1. CdBrF (space group Pnma, no. 62): r2SCAN+D3 calculated E_gap 2.93 eV
2. KGeBr₃ (space group R-3, no. 148): r2SCAN+rVV10 volume 35.6 A^3/atom
3. ZnCsSb₂ (space group P2₁/c, no. 14), temperature: 300: Boltzmann equation in PET-MAD, on a structure that the potential relaxed and DFT didn't relative coherence contribution to the lattice thermal conductivity at 300 K (BTE, machine-learned potential) 25 %, four-phonon scattering fraction for heat-carrying phonons at 300 K (BTE, MLIP) 18 %, MLIP-BTE mean free path Λ50 at 50% thermal conductivity accumulation at 300 K 7.6 nm
4. MoCaBa₃O₇ (space group P2₁/m, no. 11): r2SCAN volume 16.0 A^3/atom